Computed values

scandium gallium nitride Sc2GaN3 in I4/mmm, no. 139, zinc on the gallium site (Zn(Ga)), site fraction 1/5
functional: vdW-DF-cx
remark: doubtful: it includes the strain energy of another functional's geometry
substitution energy: 1.00 eV

Ti2MnOs intermetallic in Fm-3m, no. 225, cobalt on the manganese site (Co(Mn)), site fraction 1/8
functional: PET-OMat-S (machine-learned potential)
substitution energy: -0.53 eV

PbB2GeO6 in R-3, Bi substituting for Pb, 1 in 4
functional: DFT (LDA)
remark: doubtful: it includes the strain energy of another functional's geometry
substitution energy: 2.42 eV

Al2Cu intermetallic in P-3m1, no. 164, lithium on the copper site (Li(Cu)), in-plane biaxial strain of +2%, (0001) orientation (pseudocubic {111}), 1-in-9 substitution
functional: PET-OMAD-S (machine-learned potential)
substitution energy: 0.02 eV

Sn3S4Se2, chlorine on the sulfur site (Cl(S)) (site 2 of 4) in a sheet, site fraction 1/12
functional: DFT-PBE
remark: doubtful: it includes the strain energy of another functional's geometry
substitution energy: -0.75 eV

indium gallium aluminum nitride InGaAl2N4 in P-42m, no. 111, lead on the gallium site (Pb(Ga)), site fraction 1/4
functional: WC
remark: doubtful: it includes the strain energy of another functional's geometry
substitution energy: 3.62 eV

strontium nitride bromide in R-3m, no. 166, oxygen on the nitrogen site (O(N)), site fraction 1/7
functional: r2SCAN+rVV10
remark: doubtful: it includes the strain energy of another functional's geometry
substitution energy: -2.78 eV

yttrium ruthenium silicide YRu2Si2 in I4/mmm, no. 139, zirconium on the yttrium site (Zr(Y)), site fraction 1/5
functional: DFT-PBEsol
substitution energy: 0.64 eV

hafnium ditelluride in Fd-3m, no. 227, titanium on the hafnium site (Ti(Hf)), site fraction 1/16
functional: DFT (r2SCAN)
substitution energy: 0.60 eV

BiSbTe3, tin on the bismuth site (Sn(Bi)) in a sheet, site fraction 1/4
functional: DFT-PBE
substitution energy: 0.32 eV

ordered Si0.5Ge0.5 in R-3m, no. 166, arsenic on the germanium site (As(Ge)), in-plane biaxial strain of -1%, (0001) orientation (pseudocubic {111}), 1-in-14 substitution
functional: MACE-MPA-0 (machine-learned potential)
substitution energy: 0.01 eV

C3Si in P3m1, no. 156, indium on the silicon site (In(Si)), site fraction 1/9
functional: vdW-DF2
remark: doubtful: it includes the strain energy of another functional's geometry
substitution energy: 6.17 eV

ReMoO6 in P4/nmm, V substituting for Re, 1 in 4
functional: DFT-PBE
remark: doubtful
substitution energy: -1.12 eV

TaVC2 in R-3m, Pb substituting for Ta, 1 in 7
functional: optB86b-vdW
remark: doubtful: it includes the strain energy of another functional's geometry
substitution energy: 8.39 eV

titanium tantalum silicide Ti3TaSi8 in C222, no. 21, manganese on the titanium site (Mn(Ti)) (site 2 of 2), site fraction 1/6
functional: DFT-PBE
substitution energy: 1.33 eV

ordered MgS0.5Se0.5 in I-4m2, no. 119, chlorine on the sulfur site (Cl(S)), site fraction 1/8
functional: DFT (r2SCAN)
remark: doubtful: it includes the strain energy of another functional's geometry
substitution energy: 1.95 eV

BiSbSe2Te in Cm, no. 8, sulfur on the selenium site (S(Se)) (site 1 of 4), site fraction 1/12
functional: r2SCAN+D3(BJ)
substitution energy: 0.01 eV

Hg3Ca3As2P in P3, no. 143, germanium on the arsenic site (Ge(As)) (next to 6 Ca and 3 Hg), site fraction 1/6
functional: MACE-MPA-0 (machine-learned potential)
substitution energy: 0.40 eV

titanium tin selenide TiSnSe4 in P2/m, no. 10, bismuth on the tin site (Bi(Sn)), site fraction 1/4
functional: PET-OMat-S (machine-learned potential)
remark: doubtful: it includes the strain energy of another functional's geometry
substitution energy: 0.42 eV

ordered In0.5Al0.5Sb in R3m, no. 160, mercury on the indium site (Hg(In)), site fraction 1/7
functional: DFT-PBEsol
remark: doubtful
substitution energy: 0.61 eV

indium in I4/mmm, no. 139, cadmium at a substitutional site (Cd(In)), site fraction 1/27
functional: DFT-PBEsol
substitution energy: 0.13 eV

magnesium tin arsenide MgSnAs2 in R3m, no. 160, tellurium on the arsenic site (Te(As)) (next to 3 Mg and 1 Sn), site fraction 1/14
functional: r2SCAN+D3(BJ)
substitution energy: -0.32 eV

Ag2O in Cmme, Pb substituting for Ag (site 1 of 2), under +1.6% of biaxial strain in the (110) plane, 1 in 16
functional: DFT-PBEsol
substitution energy: -0.39 eV

ordered Ga0.2Al0.8P in Cm, no. 8, carbon on the phosphorus site (C(P)) (site 3 of 5), site fraction 1/15
functional: PW91
remark: doubtful: it includes the strain energy of another functional's geometry
substitution energy: 2.62 eV